Computed values

* RuB (ruthenium monoboride) (P63/mmc): HSE06 (remark: doubtful: it includes the strain energy of another functional's geometry) relative total energy (P-6m2 phase taken as zero) 56.73 meV atom⁻¹
* ZrSe (P63mc): r2SCAN relative total energy (P-6m2 phase taken as zero) 575.7 meV atom⁻¹
* ZrTiN2 (R-3m): PET-OMat-S (machine-learned potential) relative total energy (P-6m2 phase taken as zero) -88.89 meV atom⁻¹
* HfSe (F-43m): RPA@r2SCAN relative total energy (P-6m2 phase taken as zero) 960.3 meV atom⁻¹
* HfTe (I41md): PBEsol relative total energy (P-6m2 phase taken as zero) 24.97 meV atom⁻¹
* HfS (P63mc): HSE06 (remark: doubtful: it includes the strain energy of another functional's geometry) relative total energy (P-6m2 phase taken as zero) 588.2 meV atom⁻¹